DFT results

optB86b-vdW run on rock-salt YN (Fm-3m) finished: G_Hill = 126.9 GPa, Young's modulus (Voigt–Reuss–Hill average) = 304.0 GPa, C11 = 342.5 GPa, C12 = 80.44 GPa, C44 = 124.2 GPa